crystal & space group & theory & bulk-to-shear modulus ratio & v_l [km/s] & shear sound velocity [km/s] & average sound velocity [km/s] & T_Debye [K] & κ_L,min [W/mK] \\
\hline
MnZn3O4 & I-42m, #121 & r2SCAN+U & 3.99 & 5.94 & 2.57 & 2.91 & 376 & 1.2 \\